Computed values

| Formula | Space group | Case | Theory | Remark | Result |
|---|---|---|---|---|---|
| 4H-SiC | P6$_3$mc | beryllium replacing silicon next to boron replacing carbon ($\mathrm{Be_{Si}}$–$\mathrm{B_{C}}$), 4H polytype, charge 0, spin 1/2, on the hexagonal site of Si and the quasi-cubic site of C, about Cs symmetry, nucleus: B with 3 Si at 1.93 to 1.96 Å, part of the defect and with the most spin | DD-PBE0 on HSE06 geometries | this charge is never the stable one; probably depends on the cell's size | isotropic ¹¹B hyperfine coupling a 0.05 MHz; axial ¹¹B hyperfine coupling b (A∥ = a + 2b) 10.9 MHz; quadrupole coupling eQVzz/h of ¹¹B 5.12 MHz; net spin on the atom (in its Voronoi cell) 0.127 electrons |
| non-crystalline In–Ga–Zn oxide with [In]:[Ga]:[Zn] = 2:1:3 | - | O atom (bonded to 2 In, 1 Ga and 1 Zn; to 1 In, 1 Ga and 1 Zn without the defect; 3.36 Å from the defect) at an O vacancy (charge +2; the missing O was bonded to 2 Ga and 2 Zn; nearest metals Ga at 1.9 Å, Zn at 2.4 Å, Ga at 2.4 Å, Zn at 2.5 Å and Zn at 3.6 Å) | r²SCAN | not checked against measurements; a learned potential made the glass; includes a lasting rearrangement of the glass; without the cell's charged background, about 0.2 eV higher per unit of positive charge; with the core hole its sign may differ | initial-state O 1s binding-energy shift (relative to its element's mean in the defect-free film) 0.05 eV; initial-state O 1s binding-energy shift (relative to the same atom without the defect) -0.01 eV |
| monoclinic HfO$_2$ | P2$_1$/c | tungsten replacing hafnium next to strontium replacing hafnium ($\mathrm{W_{Hf}}$–$\mathrm{Sr_{Hf}}$), charge -1, spin 1/2, about C1 symmetry, nucleus: Hf with 7 O at 2.04 to 2.22 Å, 3.39 Å from the atom with the most spin | DD-PBE0 on HSE06 geometries | - | net spin on the atom (in its Voronoi cell) 0.006 electrons |
| Al$_2$SbAs | P$\bar{4}$m2 | interstitial molybdenum ($\mathrm{Mo_{i}}$), an ordered alloy | HSE06 | - | distance from the Mo atom to its nearest neighbour, Al (charge +2) 2.71 Å; distance from the Mo atom to its nearest neighbour, Al (charge +1) 2.66 Å; distance from the Mo atom to its nearest neighbour, Al (charge 0) 2.63 Å |
| Si$_{0.5}$Ge$_{0.5}$(100)-p(2×2) (clean, asymmetric-dimer model) | - | C atom (in C4H10Ga; bonded to 3 H and C; one of 2 alike) of reacted GaEt3 (split into C4H10Ga (on Ge) and C2H5 (on Si)), coverage 0.82 per nm² | r2SCAN ΔSCF on r2SCAN+rVV10 geometries | not checked against measurements; one random arrangement of the alloy; other products may be lower | core-level C 1s binding-energy shift (relative to C bonded to 3 H and C in gaseous GaEt3) -0.82 eV; initial-state part of the C 1s shift (relative to C bonded to 3 H and C in gaseous GaEt3) 0.86 eV; final-state (screening) part of the C 1s shift (relative to C bonded to 3 H and C in gaseous GaEt3) -1.68 eV |
| Mn_6 on clean C54 TiSi$_2$(001) | - | - | r2SCAN+rVV10 | the thin slab distorts; the surface is metastable, as it has a lower form; this method missed its lab check; reactions weren't searched for, so a lower one may exist | energy of a form that breaks surface bonds, relative to the lowest intact form -2.25 eV |
| the second intermediate in the aqueous cleavage of the Si-N bond of SiF3-N(SiH3)2 (a cluster model of silicon nitride) by HF | - | 6 further explicit waters, etchant at 1 mol/L, associative path; at this point: adduct | ωB97M-V/SMD//B3LYP-D4 | - | Si-N Wiberg bond order (bond to the leaving group) 0.61; intrinsic atomic orbital charge on the central Si 1.93 e; intrinsic atomic orbital charge on the leaving N -1.33 e; Si-O Wiberg bond order (new bond) 0.39 |
| InGaZnO$_4$ (amorphous, surface OH: 6.9 nm⁻²) | - | band of the Ga-F stretch of F bonded to Ga and W (mixed with the Zn-O stretch of OH bonded to two Zn; one mode per cell) at the reacting site before the step O-H* + O-WF5* → (O)2WF4* + HF (earlier: WF6 binds at O-H and loses F as HF), 1.2 nm² cell | r2SCAN+rVV10 | not checked against measurements; one small patch, and a learned potential made the glass; less sure, as it couples to atoms that were held | infrared intensity (per cell, field normal to the surface) 5.3 km/mol |
| low quartz (SiO$_2$) | - | interstitial lithium next to germanium replacing silicon ($\mathrm{Li_{i}}$–$\mathrm{Ge_{Si}}$), charge +1, atom: Ge with 4 O at 1.72 to 1.77 Å, part of the defect | HSE06 ΔSCF on r2SCAN geometries | such values missed their lab check | core-level Ge 2p binding-energy shift (relative to Ge on Si's site at charge 0) 0.99 eV |
| diamond (C) | - | substitutional tin impurity next to a substitutional aluminum impurity ($\mathrm{Sn_{C}}$–$\mathrm{Al_{C}}$), in its lowest form at each charge | HSE06 | - | transition level above the valence band top at a hydrostatic volume change of -1.5% (+1/0) 3.395 eV; transition level above the valence band top at a hydrostatic volume change of +1.5% (+1/0) 3.248 eV; transition level above the valence band top at -2% biaxial strain in the (001) plane in the most favourable orientation (+1/0) 3.139 eV; transition level above the valence band top at +2% biaxial strain in the (001) plane in the most favourable orientation (+1/0) 2.781 eV; transition level above the valence band top at -1% strain under uniaxial stress along [110] in the most favourable orientation (+1/0) 3.301 eV; transition level above the valence band top at +1% strain under uniaxial stress along [110] in the most favourable orientation (+1/0) 3.307 eV |
| adsorbate-free RuO$_2$(110) | - | ordered monolayer of C6H6O (R-OH → RO* + H*, R = phenyl, H* on a surface anion), 2.55 molecules per nm², 1 per cell | rev-vdW-DF2 | this kind of calculation missed its lab check; r2SCAN+rVV10's magnetism here may be an artefact; such tilts were far too large; without spin, though the layer may be magnetic | tilt of the tails from the surface normal 62 degrees |
| the reaction Ru(CH3)Cp(CO)2(g) + 8 CH3CH(CH3)OH(g) → Ru(s) + 8 CH3C(CH3)O(g) + 2 CO(g) + 6 CH4(g) | - | - | CCSD(T) with measured sublimation enthalpies | - | reaction enthalpy at 298 K 0.03 eV |
| H at an interstitial site in amorphous In-Ti oxide (In:Ti = 5:1 at. ratio) | - | 155-atom sample no. 4, Fermi level at the conduction band minimum, against ½H2 | HSE06 | a learned potential made the glass; not checked against measurements | formation energy at the most stable site (charge +1) -0.77 eV; formation energy at the most stable site (charge -1, counting only the hydride at -1) 0.57 eV |
| hafnon (HfSiO$_4$) | - | titanium replacing hafnium next to phosphorus replacing silicon ($\mathrm{Ti_{Hf}}$–$\mathrm{P_{Si}}$), charge -1, spin 1, about Cs symmetry | HSE06 | - | net spin on all the Hf atoms 0.02 electrons; net spin on all the O atoms 0.21 electrons; net spin on all the P atoms 0.00 electrons; net spin on all the Si atoms 0.01 electrons; net spin on all the Ti atoms 1.74 electrons |
| amorphous ternary oxide containing gallium and zinc in a mole ratio of 5 to 1 | - | O atom (bonded to 3 Ga; 2.92 Å from the defect) at an O vacancy with one H 3.9 Å away (charge +1; as H on metal; the missing O was bonded to 3 Ga; the metals nearest to the vacant site are Ga at 1.8 Å, Ga at 2.1 Å, Ga at 2.4 Å, Ga at 2.9 Å and Ga at 3.2 Å) | r²SCAN | not checked against measurements; a learned potential made the glass; without the cell's charged background, about 0.2 eV higher per unit of positive charge; with the core hole its sign may differ | initial-state O 1s binding-energy shift (relative to its element's mean in the defect-free film) 0.80 eV; initial-state O 1s binding-energy shift (relative to the same atom without the defect) 0.49 eV |
| the aqueous half-reaction [WOF5]⁻ + e⁻ ⇌ [WOF5]²⁻ | - | - | r2SCAN-D4/SMD//B3LYP-D4 with no outer waters and a literature proton hydration energy | the same calculation in ωB97M-V/SMD missed its lab check; the method's mean absolute error on like measurements is 0.26 V | standard reduction potential vs SHE -0.80 V |
| monoclinic ZrO2 | P21/c | Cl on O's site next to Sr on Zr's site, in its lowest form at each charge | HSE06 | the supercell may bias an open shell's anisotropy; unreliable, as a carrier is only weakly bound; not checked against measurements | slope of the formation energy with tensile biaxial strain in the (001) plane (charge -2, Fermi level at the valence band top) -554 meV/%; slope of the formation energy with tensile strain under uniaxial stress along [100] (charge -2, Fermi level at the valence band top) -157 meV/% |
| wurtzite GaN | P6$_3$mc | nitrogen self-interstitial next to iron replacing gallium ($\mathrm{N_{i}}$–$\mathrm{Fe_{Ga}}$), charge +2, spin 2, about C1 symmetry, nucleus: N with 1 Fe at 1.93 Å and 3 Ga at 1.96 Å, 1.93 Å from the atom with the most spin | r2SCAN on HSE06 geometries | may be spin-contaminated | quadrupole coupling eQVzz/h of ¹⁴N -0.68 MHz; net spin on the atom (in its Voronoi cell) 0.211 electrons |
| alpha-Al2O3 | R-3c | Mo on Al's site, charge +1, spin 1, about C1 symmetry, nucleus: Al with 6 O at 1.85 to 1.97 Å, 3.28 Å from the atom with the most spin | r2SCAN on HSE06 geometries | - | quadrupole coupling eQVzz/h of ²⁷Al 1.70 MHz; net spin on the atom (in its Voronoi cell) 0.006 electrons |
| cubic Y$_2$O$_3$ | Ia$\bar{3}$ | copper replacing yttrium ($\mathrm{Cu_{Y}}$), on the Y site with 6 O neighbours at a mean 2.28 Å, net spin 1 μB at charge -1 and 0 μB at charge -2 | DD-r2SCAN | it has rearranged away from the named sites; such values missed their lab check | emission width at 0 K (electron capture at charge -1) 0.50 eV |
| perovskite cell of 8 BaZrO$_3$ units with 1 of its barium atoms replaced by cadmium | - | stress-free, space group Pm, pseudocubic axes a ≤ b ≤ c | PBEsol on r2SCAN+rVV10 geometries | not checked against measurements | mean Born effective charge of Zr along a 6.02 e; mean Born effective charge of Zr along b 6.14 e; mean Born effective charge of Zr along c 5.97 e; mean Born effective charge of O along a -2.90 e; mean Born effective charge of O along b -2.96 e; mean Born effective charge of O along c -2.88 e |
| amorphous ternary oxide containing indium and zinc in a mole ratio of 2 to 1 | - | O atom (bonded to 2 In and 2 Zn; 3.13 Å from the defect) at an O vacancy holding one H (charge +1; as H on metal; the missing O was bonded to 4 In; nearest metals In at 2.1 Å, In at 2.2 Å, In at 2.4 Å, In at 2.8 Å and Zn at 3.7 Å) | r²SCAN | not checked against measurements; a learned potential made the glass; the structure isn't a minimum in HSE06; without the cell's charged background, about 0.2 eV higher per unit of positive charge; with the core hole its sign may differ | initial-state O 1s binding-energy shift (relative to its element's mean in the defect-free film) 0.61 eV; initial-state O 1s binding-energy shift (relative to the same atom without the defect) -0.02 eV |
| added V atom in a-W$_{39}$Si$_{23}$N$_{38}$ | - | relaxed from the largest voids, mean over sites | r²SCAN | a learned potential made the glass | Bader charge of V (at rest) 1.31 e; Bader volume of V (at rest) 10.2 Å³; magnetic moment of V (at rest) 1.40 μB; distance from V to its nearest atom (at rest) 2.01 Å |
| alpha-quartz GeO2 | P3121 | Al on Ge's site, charge 0, spin 1/2, about C1 symmetry, nucleus: Ge with 4 O at 1.71 to 1.75 Å, 3.48 Å from the atom with the most spin | HSE06 | HSE06, which gave the structure, may spread the hole too far; the isotropic part lacks core polarization | isotropic ⁷³Ge hyperfine coupling a 0.84 MHz; axial ⁷³Ge hyperfine coupling b (A∥ = a + 2b) -0.06 MHz |
| bare tantalum (110) substrate | - | band of the bend of CH bonded to two C and two Ta (mixed with the bend of CH bonded to two C and Ta; C-C stretch of CH bonded to two C and Ta; the 4th highest in wavenumber of 9 such; 2 modes per cell) at the reacting site after the step RuCp2 → Ru(C5H5)* + C5H5*, 1.2 nm² cell | r2SCAN+rVV10 | not checked against measurements; the product may have lower forms | infrared intensity (per cell, field normal to the surface) 0.8 km/mol |
| rhombohedral perovskite LaAlO$_3$ | - | erbium replacing aluminum ($\mathrm{Er_{Al}}$) | DD-RSH-CAM | a further charge may be stable | lowest stable charge 0.00 e |
| reaction Si3H8* → SiH3SiH2* + SiH3* on Ru/Si-terminated CsCl-type RuSi(110) precovered with 3.1 PF3 per nm² | - | 0.97 nm² cell | rev-vdW-DF2 | this method missed its lab check on clean surfaces' barriers; an adsorbate has partly split; it may split as it lands; the saddle has no imaginary mode on a rigid slab; the barrier may be too low, as DFT didn't follow the whole path | activation barrier from the adsorbed reactant 1.04 eV |
| Ag diffusion along the coincidence interface of Cu(111) with N-terminated WC-type TaN(0001) | - | matched at 4:3 surface cells, rotated by 30°, TaN strained by -0.6% and -0.6% | RPBE | the same calculation in r2SCAN missed its lab check; an idealized interface | activation energy including any defect formation (along [-101]) 0.81 eV; activation energy including any defect formation (along [1-21]) 0.81 eV; activation energy in the easiest direction minus the bulk's -0.75 eV; activation energy in the easiest direction minus the bulk's, plus the segregation energy -0.83 eV |
| AlN, layered hexagonal, buckling suppressed by constraint, cation-site dopants Zn (8.33%) and Zr (8.33%) | - | clamped to the wurtzite phase's (0001) plane at -2% biaxial strain, one quasi-random Al40Zn4Zr4N48 cell | r2SCAN+rVV10 | - | effective coordination number of Al 3.3; mean bond length of Al 1.789 Å; effective coordination number of Zn 3.1; mean bond length of Zn 1.887 Å; effective coordination number of Zr 3.8; mean bond length of Zr 1.985 Å |
| tungsten carbide (WC) | P$\bar{6}$m2 | WC-type structure, in uniaxial strain normal to (11-20), lateral lattice held | r²SCAN | - | true tensile stress (at 1.2% tensile strain) 8.47 GPa; true tensile stress (at 3% tensile strain) 19.9 GPa; true tensile stress (at 6% tensile strain) 35.9 GPa; true tensile stress (at 9% tensile strain) 48.6 GPa; true tensile stress (at 12% tensile strain) 58.8 GPa; true tensile stress (at 15% tensile strain) 66.3 GPa |
| diamond cubic Si | Fd-3m | Bi on Si's site next to a vacancy of Si, charge +1, spin 1, about Cs symmetry, nucleus: Si with 3 Si at 2.34 to 2.35 Å, with the most spin, mean of 2 alike | PBEsol on HSE06 geometries | the ground state is unsure; not a gapped ground state in this method; the isotropic part lacks core polarization | isotropic ²⁹Si hyperfine coupling a -88.7 MHz; axial ²⁹Si hyperfine coupling b (A∥ = a + 2b) -15.9 MHz |
| F-covered monoclinic ZrO$_2$($\bar{1}$11), 18.0 F atoms/nm² | - | reaction Zr* + 4 F* + Hacnac(g) → Zr vacancy + ZrF3(acnac)(g) + HF(g) (acnac = 4-iminopent-2-en-2-olate) at a top Zr atom (originally bonded to 6 F; already out on the surface, 6.4 Å from its lattice site), in a rebuilt form of the surface, 1.33 nm² cell | r2SCAN+rVV10 | this method missed its lab check on which materials etch; the surface has many rebuilt forms, and lower ones may exist; the surface is metastable, as it has a lower form | overall reaction energy per atom removed 2.37 eV |